{"formula": "As2Se3", "sg": "C2/m", "case": "interstitial Au, with the pure elements as reservoirs", "xc": "HSE06", "remark": "a lower state may be missing; not checked against measurements", "defect formation enthalpy with the Fermi energy at midgap [eV]": 0.94, "favoured charge state with the Fermi energy at the middle of the band gap [e]": 1, "ΔEf(q = +3) with the Fermi energy at the VBM [eV]": 0.24, "ΔEf(q = +1) with the Fermi energy at the VBM [eV]": 0.43, "ΔEf(q = -1) with the Fermi energy at the VBM [eV]": 1.79}